fcc Cu Σ7 (111) twist boundary with B, interstitial, 2.58 solute atoms per nm² | r2SCAN meta-GGA (remark: the solute changed the boundary's structure) | shortest B–Cu interatomic distance: 1.97 Å | Bader charge of the B solute: -0.22 e | solute-induced expansion normal to the boundary (relative to the clean boundary): 0.12 Å